Sc<sub>2</sub>CBr (space group P6<sub>3</sub>/mmc) | r²SCAN | D<sub>calc</sub> 4.44 g/cm³ | energy above the convex hull of competing phases -17 meV/atom | cohesive energy of the solid 5.44 eV/atom | DOS at E<sub>F</sub> 0.57 per eV per atom
Mn<sub>4</sub>O<sub>4</sub>(HF)<sub>2</sub>(H<sub>5</sub>O<sub>2</sub>)(OH)<sub>4</sub>F<sub>5</sub> (space group P-1) | r2SCAN+rVV10 | formation energy per atom -1.70 eV/atom
Mg2Hf3N2 (space group R-3m) | r²SCAN | D<sub>calc</sub> 8.94 g/cm³ | energy above the convex hull of competing phases 81 meV/atom | cohesive energy of the solid 5.65 eV/atom | DOS at E<sub>F</sub> 0.50 per eV per atom
Na2Zn2Al7P9 (space group Imm2) | r2SCAN+rVV10 | D<sub>calc</sub> 2.61 g/cm³ | energy above the convex hull of competing phases 38 meV/atom | cohesive energy of the solid 3.84 eV/atom
K4Li3Tl2Ga3F18 (space group R-3m), (11-20) surface | r²SCAN | γ<sub>surf</sub> 0.37 J m-2
ZnTa2O6 (space group Pbcn) | HSE06 | formation energy per atom -2.65 eV/atom
Na<sub>2</sub>AgSb (space group Cmcm) | r2SCAN+rVV10 | D<sub>calc</sub> 4.46 g/cm³ | energy above the convex hull of competing phases -30 meV/atom | cohesive energy of the solid 2.48 eV/atom
ScHfN<sub>2</sub> (space group I4<sub>1</sub>/amd) | r²SCAN | formation energy per atom -2.12 eV/atom
Ac<sub>2</sub>Si<sub>2</sub>S<sub>7</sub> (space group P4<sub>1</sub>2<sub>1</sub>2) | HSE06 | net spin moment 0.00 μ_B/atom
Li<sub>2</sub>Ga (space group P6/mmm) | r²SCAN | bulk modulus K 36 GPa
LiBC (space group I41md), (100) surface | r²SCAN | γ<sub>surf</sub> 1.10 J m-2
La<sub>2</sub>GaAlO<sub>6</sub> (space group R-3) | HSE06 | formation energy per atom -3.12 eV/atom
Ru2ZrSn (space group Fm-3m), elements: metals | r²SCAN | lowest antisite pair formation energy 1.64 eV
KZr<sub>2</sub>Se<sub>4</sub> (space group P2<sub>1</sub>/m) | r2SCAN+rVV10 | shear modulus 20 GPa | E-modulus 50 GPa
La<sub>2</sub>Zn<sub>2</sub>O<sub>5</sub> (space group Ima2) | r²SCAN | shear modulus 50 GPa | E-modulus 133 GPa
stannite Cu2ZnSiTe4 (space group I-42m) | r²SCAN | calculated volume deformation potential a<sub>V</sub> of the bandgap -1.62 eV | hydrostatic pressure coefficient of E<sub>g</sub> 28.6 meV per GPa | calculated dE_g^dir/d ln V -3.13 eV